C25H31O2Rh (P1)
functional: HSE06
calculated minimum vertical gap between the valence and conduction bands: 3.49 eV
calculated band gap including spin-orbit coupling: 3.48 eV

Li3RhF6 (R-3)
functional: r²SCAN
calculated minimum vertical gap between the valence and conduction bands: 2.80 eV

BiCrGeO6 (P42nm)
functional: HSE06
calculated minimum vertical gap between the valence and conduction bands: 1.97 eV
calculated band gap including spin-orbit coupling: 1.86 eV

CaCo3O(PO4)3 (P21/m)
functional: HSE06
calculated minimum vertical gap between the valence and conduction bands: 2.32 eV